monoclinic FeAsO₄ in P2₁/c, no. 14, substitutional Ti impurity at the Fe site (Ti_Fe), 1 of 8 replaced by HSE06 (remark: not the ground state) -> theoretical widest gap near the Fermi level 2.498 eV, theoretical gap between filled and empty levels 0.226 eV, net spin moment of the cell 34 μB, largest spin moment on one atom 4.096 μB
Mg₆Ag₂Ga in P3̄m1, no. 164, neutral antisite Ga on the Ag sublattice (Ga_Ag), supercell size: 36 atoms, reference: pure elements by PET-OMAD-S (machine-learned potential) -> defect formation energy 0.19 eV